Calculated properties

- amorphous InGaZnO4, Ga atom (bonded to 4 O; 2.50 Å from the defect) at an O vacancy (charge +2; the missing O was bonded to 1 Ga and 2 Zn; nearest metals Zn at 2.2 Å, Ga at 2.5 Å, Zn at 2.8 Å, Ga at 3.1 Å and Ga at 3.5 Å): r2SCAN meta-GGA (remark: such values missed their lab check; a learned potential made the glass) quadrupole coupling C_Q of ⁷¹Ga 22.4 MHz, field-gradient asymmetry η 0.89